L12 Fe<sub>3</sub>Ge by PBEsol+SOC → computed E<sub>g</sub> 0.00 eV
Ga4AlBN6 [R3], +1% uniaxial strain along [0001] by DFT-PBEsol → static ε<sub>r</sub> 10.4
Y<sub>3</sub>Te<sub>2</sub>Se [P-3m1, trigonal] by hybrid DFT (HSE06) → computed E<sub>g</sub> 0.00 eV
InLu<sub>2</sub> [P6<sub>3</sub>/mmc, hexagonal], on the lattice of Y2In by DFT-PBEsol → wavenumber of the lowest-lying optical phonon at the Brillouin zone centre (negative if imaginary) 43.86 cm⁻¹